Simulation summary

Au2Al2SSe3 (C2)
functional: PBEsol
average electron effective mass: 0.28 m₀

AlB2N2P (I-4m2)
functional: PBEsol
volume per atom: 9.3 Å3/atom

Ti6In2O (P4/mmm)
functional: PBEsol
lowest zone-center optical phonon frequency (negative if imaginary): 115.5 1/cm
phonon-limited basal-plane resistivity at 300 K: 95.96 uOhm cm
ρph(300 K) along c: 109.0 uOhm cm
electron-phonon coupling constant λ: 0.575
mean free path of electrons at 300 K: 1.787 nm

wolframite-type NiMoO4 (P2/c), biaxially strained by +1% in the (010) plane
functional: HSE06
remark: not the ground state
volume per atom: 10.7 Å3/atom